First-principles data

| Formula | Space group | System | Theory | Remark | Result |
|---|---|---|---|---|---|
| double perovskite Cs2NaScCl6 | - | - | PBEsol+U+D3(BJ) | - | bulk modulus B_0 27 GPa |
| Ir6CoNi | C2/m | magnetic moments in a 120° spiral | DFT-PBEsol | - | mean nearest-neighbor separation 2.642 Å |
| BaPdAuGa | R3m | - | hybrid DFT (HSE06) | - | atomic volume 25.0 Å3/atom |
| Rh7Al | Fm-3m | (001) biaxial strain, ε = -2.25% | GFN1-xTB (tight binding) | - | total energy per atom referenced to zero strain 13.56 meV per atom; average of the two in-plane principal stresses (tension taken as positive) -7.572 GPa |
| CsNa2VO4 | I-42m | - | WC | doubtful | hole conductivity effective mass (directional harmonic mean) 2.111 m_e |
| B1 InN | - | - | DFT-PBEsol | - | VRH Young's modulus 263.0 GPa |
| Tl4HClBr2 | P2/m | - | DFT (LDA) | - | theoretical smallest direct gap 1.671 eV |
| Na2TlPO4 | I-42m | - | LAK | doubtful | hole conductivity effective mass (directional harmonic mean) 0.891 m_e |